CAM-B3LYP run on Sn2AsPS6 (R3, no. 146) (remark: doubtful: it includes the strain energy of another functional's geometry) finished: enthalpy of mixing ΔH_mix from the R-3 end members SnPS3 and SnAsS3 = 0.408 meV per atom